First-principles data

[r2SCAN meta-GGA] Sn3InO [Pm-3m], -1% biaxial strain in the (001) plane: volume = 22.8 Å^3/atom
[MACE-MPA-0 (machine-learned potential)] tetragonal NiPdTi4 [P4/mmm, #123]: volume = 15.4 Å^3/atom